{"compound": "low-density amorphous InGaZnO4 (5.53 g/cm³)", "system": "O atom (bonded to 1 In, 1 Ga and 1 Zn; 2.75 Å from the defect) at an O vacancy (charge +2; the missing O was bonded to 2 In and 1 Zn; nearest metals In at 2.2 Å, In at 2.4 Å, Zn at 2.6 Å, Zn at 3.7 Å and Zn at 3.7 Å)", "method": "HSE06 on r2SCAN geometries", "remark": "such values missed their lab check; a learned potential made the glass", "quadrupole coupling C_Q of ¹⁷O [MHz]": 5.76}